Computed values

Crystal & Space group & System & Functional & Remark & Result \\
\hline
CuAuSn & I4/mmm, tetragonal & (1 0 0) surface plane, 8.2 Å slab & HSE03 & - & calculated E$_{gap}$ 0.00 eV \\
Ti$_{3}$W$_{2}$Zn & - & (110) film, ca. 9 Å thick & GGA-PBEsol & - & mean density of states in a window of roughly ±0.2 eV centred on E$_{F}$ 1.306 states/eV per atom \\
Y$_{6}$AuSe$_{5}$ & C2/m, monoclinic & (0 1 0) surface plane, 6.1 Å slab & HSE & doubtful: it includes the strain energy of another functional's geometry & E$_{surf}$ 0.93 J/m2 \\
Ti$_{6}$SiC$_{2}$F$_{6}$ & P$\bar{3}$1m, trigonal & - & LDA & doubtful: it includes the strain energy of another functional's geometry & Ti$_{2}$CF$_{2}$–Ti$_{2}$SiF$_{2}$ mixing energy (P$\bar{3}$m1 endmembers as reference) 152.1 meV atom⁻¹ \\